At the DFT-HSE06 level, a neutral Cd vacancy (site 2 of 2) in Cd2HgZn2Te5 (Cm) (30-atom cell, from the pure elements) (remark: doubtful: it includes the strain energy of another functional's geometry) shows a formation energy of 3.0 eV.

At the MS2 level, a neutral Ge vacancy (site 6 of 6) in Ge5Si2 (Imm2) (28-atom cell, Ge-rich) (remark: doubtful: it includes the strain energy of another functional's geometry) shows a formation energy of 2.9 eV.

According to PET-OMat-S (machine-learned potential), a neutral La-on-Ba antisite in BaLaTe2 (R3m) (28-atom cell, from the pure elements) has a formation energy of 0.6 eV.

At the optPBE-vdW level, a neutral gallium vacancy defect in GaNbO4 (I41md) (36-atom supercell, referenced to the pure elements) (remark: doubtful: it includes the strain energy of another functional's geometry) shows a formation energy of 9.1 eV.

According to r²SCAN+SOC, a neutral gold vacancy defect in SrAu3Ag2 (P6/mmm) (36-atom supercell, referenced to the pure elements) (remark: doubtful: it includes the strain energy of another functional's geometry) has a formation energy of 1.1 eV.

At the r²SCAN+SOC level, a neutral magnesium antisite on the gold site in BaMgAuAg (R3m) (32-atom supercell, referenced to the pure elements) (remark: doubtful: it includes the strain energy of another functional's geometry) shows a formation energy of 1.6 eV.

At the r²SCAN+SOC level, a neutral gallium vacancy defect (13-fold site) in BaIr2PdGa4 (R-3m) (32-atom supercell, referenced to the pure elements) (remark: doubtful: it includes the strain energy of another functional's geometry) shows a formation energy of 2.0 eV.

According to DFT-r2SCAN, a neutral Ru-on-Al antisite in La6RuNi4Al3Sn (P-6m2) (30-atom cell, from the pure elements) has a formation energy of 0.9 eV.

At the vdW-DF2 level, a neutral tantalum vacancy defect (site 3 of 4) in Ta4NbV3C4 (P3m1) (48-atom supercell, referenced to the pure elements) (remark: doubtful: it includes the strain energy of another functional's geometry) shows a formation energy of 3.6 eV.

According to MS-PBEl, a neutral oxygen vacancy defect (site 2 of 2) in HCrO2 (Cc) (32-atom supercell, referenced to the pure elements) (remark: doubtful: it includes the strain energy of another functional's geometry) has a formation energy of 5.0 eV.

According to DFT-HSE06, a neutral Ga vacancy in LaCuZnGa2 (I-4m2) (25-atom cell, from the pure elements) (remark: doubtful: it includes the strain energy of another functional's geometry) has a formation energy of 2.0 eV.

At the r²SCAN+SOC level, a neutral indium vacancy defect in MgZr4InC2 (P-6m2) (32-atom supercell, referenced to the pure elements) (remark: doubtful: it includes the strain energy of another functional's geometry) shows a formation energy of 2.7 eV.

According to AM05, the neutral strontium self-interstitial in Sr2CaPt8Pd (C2/m) (36-atom supercell, referenced to the pure elements) (remark: doubtful: it includes the strain energy of another functional's geometry) has a formation energy of 1.1 eV.

At the DFT-PBEsol level, a neutral niobium vacancy defect in Nb2WSi6 (C222) (36-atom supercell, referenced to the pure elements) shows a formation energy of 3.6 eV.

According to DFT-PBEsol, the neutral indium self-interstitial in RhIn4 (P2/m) (30-atom supercell, In-rich conditions) has a formation energy of 0.4 eV.

According to r²SCAN+rVV10, a neutral N interstitial in PbC2N2S2 (C2/c) (28-atom cell, from the pure elements) has a formation energy of 2.0 eV.

According to DFT-PBEsol, a neutral gold antisite on the antimony site (site 3 of 3) in La2Rh3AuSb4 (P-4m2) (30-atom supercell, referenced to the pure elements) has a formation energy of 1.7 eV.

At the MACE-MPA-0 (machine-learned potential) level, a neutral magnesium antisite on the phosphorus site in a sheet of CaMgP2Se6 (30-atom supercell, referenced to the pure elements) shows a formation energy of 0.9 eV.

At the DFT-r2SCAN level, a neutral niobium vacancy defect (next to 4 As and 2 P) in ordered NbAs0.5P0.5 (Pc) (32-atom supercell, referenced to the pure elements) shows a formation energy of 4.0 eV.

At the DFT-PBEsol level, a neutral He interstitial in Ag3SbSe3 (R-3) (28-atom cell, from the pure elements) shows a formation energy of 0.3 eV.

According to PBEsol+D3(BJ), a neutral indium antisite on the arsenic site (site 3 of 5) in ordered In0.8Ga0.2As (Cm) (30-atom supercell, referenced to the pure elements) (remark: doubtful: it includes the strain energy of another functional's geometry) has a formation energy of 2.1 eV.

According to SevenNet-0 (machine-learned potential), a neutral titanium vacancy defect in HfTi2C (Cmmm) (36-atom supercell, referenced to the pure elements) has a formation energy of 2.9 eV.

According to PET-OMat-S (machine-learned potential), a neutral Se vacancy in Sc10As3Se3 (P-62m) (32-atom cell, from the pure elements) has a formation energy of 3.9 eV.

According to DFT-HSE06, a neutral boron antisite on the beryllium site (11-fold site) in Be4B (P4/nmm) (40-atom supercell, B-rich conditions) (remark: doubtful: it includes the strain energy of another functional's geometry) has a formation energy of 1.3 eV.

According to DFT-PBEsol, a neutral Al vacancy in Ca2RhAl3 (R-3m) (24-atom cell, from the pure elements) has a formation energy of 1.7 eV.

At the r²SCAN+SOC level, a neutral interstitial boron atom in Hf4CuGa (P4/mcc) (24-atom supercell, referenced to the pure elements) (remark: doubtful: it includes the strain energy of another functional's geometry) shows a formation energy of 0.1 eV.

According to DFT-PBEsol, a neutral In vacancy (site 3 of 3) in In3Al2P4Sb (Cm) (30-atom cell, from the pure elements) (remark: doubtful) has a formation energy of 3.8 eV.

According to DFT-HSE06, a neutral platinum vacancy defect (site 3 of 3) in Th3Pt4 (R-3) (28-atom supercell, Th-rich conditions) (remark: doubtful: it includes the strain energy of another functional's geometry) has a formation energy of 0.3 eV.

According to DFT-PBEsol, a neutral In vacancy (site 1 of 2) in TlIn4I5 (Immm) (30-atom cell, from the pure elements) has a formation energy of 0.4 eV.

At the r²SCAN+rVV10 level, a neutral strontium vacancy defect in SrIn5 (P6/mmm) (36-atom supercell, Sr-rich conditions) (remark: doubtful) shows a formation energy of 2.3 eV.

At the DFT-HSE06 level, a neutral interstitial carbon atom in AuAg5Te8 (I-4) (28-atom supercell, referenced to the pure elements) (remark: doubtful: it includes the strain energy of another functional's geometry) shows a formation energy of 4.1 eV.

According to DFT-r2SCAN, a neutral yttrium antisite on the gold site in Y4AuAg3 (P4/mmm) (32-atom supercell, referenced to the pure elements) has a formation energy of 3.3 eV.